{"formula": "monoclinic ZrO2", "sg": "P21/c", "case": "Cl on O's site next to Nb on Zr's site", "xc": "HSE06", "remark": "the host may rearrange around Cl_O(+3)", "E_b (isolated defects minus complex) for (Cl_O–Nb_Zr)[4+] from Cl_O[3+] + Nb_Zr[+] [eV]": -0.45}